Simulation summary

Al$_2$SiS (I$\bar{4}$2d), aluminum-site nickel, 1 in every 32 substituted by r²SCAN+rVV10 => net spin moment of the cell 1 μB, largest spin moment on one atom 0.744 μB
L12 CrPt$_3$, chromium-site silver, 1 in every 8 substituted by r²SCAN+rVV10 (remark: doubtful) => net spin moment of the cell 20.17 μB
RbVN2 (Fd-3m), neutral N vacancy, 32-atom cell by BEEF-vdW (remark: doubtful: the moment doesn't fit the electron count, so bands are partly filled on this k-mesh) => net spin moment of the cell 0.850 μB, largest spin moment on one atom 0.145 μB
MnBi$_2$Te$_4$ (manganese bismuth telluride) (P$\bar{1}$), neutral bismuth monovacancy (7-fold site), supercell size: 28 atoms by optPBE-vdW (remark: not the ground state) => net spin moment of the cell 17 μB, largest spin moment on one atom 4.085 μB